Q: What does r²SCAN and r²SCAN+rVV10 give for CuAlCOCl<sub>4</sub> in P-1?
A: The high-frequency relative permittivity is 2.71, the ionic dielectric constant ε<sub>ion</sub> is 1.47, the index of refraction (n) is 1.65, the optical anisotropy Δn is 0.054, the reflectance in the transparent region below the gap is 0.060 and the α<sub>el</sub> is 15.7 Å³ per formula unit.

Task: estimate the r2SCAN result for Mg3SiO4F2 in Pnma.
Answer: high-frequency relative permittivity 2.46, ionic dielectric constant ε<sub>ion</sub> 3.84, index of refraction (n) 1.57, optical anisotropy Δn 0.024, reflectance in the transparent region below the gap 0.049 and α<sub>el</sub> 8.20 Å³ per formula unit
Experimentally, it has a refractive index of 1.573 (norbergite, at 589 nm).

Q: What does HSE06 give for wurtzite CdS in P6<sub>3</sub>mc?
A: The high-frequency relative permittivity is 5.09, the index of refraction (n) is 2.26, the optical anisotropy Δn is 0.014, the reflectance in the transparent region below the gap is 0.149 and the α<sub>el</sub> is 6.90 Å³ per formula unit.
In experiments on CdS (P63mc), the electronic permittivity is 5.24, the refractive index is 2.506 (greenockite, at 589 nm, anisotropic crystal) and the size of the birefringence is 0.03 (single crystal).

Q: What does HSE06 give for InF2 in C2/c?
A: The high-frequency relative permittivity is 3.12, the index of refraction (n) is 1.77, the optical anisotropy Δn is 0.076, the reflectance in the transparent region below the gap is 0.077 and the α<sub>el</sub> is 4.89 Å³ per formula unit.

Task: estimate the HSE06 result for SrTeO<sub>3</sub> in P2<sub>1</sub>/c.
Answer: high-frequency relative permittivity 3.32, index of refraction (n) 1.82, optical anisotropy Δn 0.113, reflectance in the transparent region below the gap 0.085 and α<sub>el</sub> 8.94 Å³ per formula unit

Q: What does r²SCAN and r²SCAN+rVV10 give for InAlP<sub>2</sub>S<sub>8</sub> in P222?
A: The high-frequency relative permittivity is 3.89, the ionic dielectric constant ε<sub>ion</sub> is 1.42, the index of refraction (n) is 1.97, the optical anisotropy Δn is 0.117, the reflectance in the transparent region below the gap is 0.107 and the α<sub>el</sub> is 38.0 Å³ per formula unit.

Q: What does HSE06 give for KScMo2O8 in P-3m1?
A: The high-frequency relative permittivity is 2.97, the index of refraction (n) is 1.72, the optical anisotropy Δn is 0.062, the reflectance in the transparent region below the gap is 0.071 and the α<sub>el</sub> is 19.7 Å³ per formula unit.

Task: estimate the HSE06 result for rock-salt RbH in Fm-3m.
Answer: high-frequency relative permittivity 2.65, index of refraction (n) 1.63, optical anisotropy Δn 0.000, reflectance in the transparent region below the gap 0.057 and α<sub>el</sub> 4.45 Å³ per formula unit

Task: estimate the r²SCAN and r²SCAN+rVV10 result for BaTeSe<sub>3</sub> in Pnma.
Answer: high-frequency relative permittivity 8.04, index of refraction (n) 2.83, optical anisotropy Δn 0.135, reflectance in the transparent region below the gap 0.229, α<sub>el</sub> 26.1 Å³ per formula unit and wavenumber of the highest-lying longitudinal polar phonon 238 cm⁻¹

Q: What does r²SCAN and r²SCAN+rVV10 give for AgIn<sub>3</sub>P<sub>2</sub>Te<sub>2</sub> in P-4m2?
A: The high-frequency relative permittivity is 10.4, the ionic dielectric constant ε<sub>ion</sub> is 2.56, the index of refraction (n) is 3.22, the optical anisotropy Δn is 0.016, the reflectance in the transparent region below the gap is 0.276 and the α<sub>el</sub> is 42.2 Å³ per formula unit.

Task: estimate the r²SCAN and HSE06 result for Cu(HSeO3)2 in P21/c.
Answer: high-frequency relative permittivity 3.07, ionic dielectric constant ε<sub>ion</sub> 2.54, index of refraction (n) 1.75, optical anisotropy Δn 0.164, reflectance in the transparent region below the gap 0.075 and α<sub>el</sub> 13.5 Å³ per formula unit

Q: What does HSE06 give for BaAg<sub>2</sub>S<sub>2</sub> in P-3m1?
A: The high-frequency relative permittivity is 5.94, the index of refraction (n) is 2.44, the optical anisotropy Δn is 0.009, the reflectance in the transparent region below the gap is 0.175 and the α<sub>el</sub> is 17.9 Å³ per formula unit.